DFT results

| Crystal | Symmetry | Method | Remark | Formation energy [eV/atom] |
|---|---|---|---|---|
| NbGaPb2O6 | P4/mmm | HSE | doubtful: it includes the strain energy of another functional's geometry | -1.85 |